Crystal & Symmetry & Method & Remark & ΔE_mix vs. P63/mmc Cu and P63/mmc Au [meV atom⁻¹] \\
\hline
Cu₃Au₅ & No. 38 & BEEF-vdW & doubtful: it includes the strain energy of another functional's geometry & -9.301 \\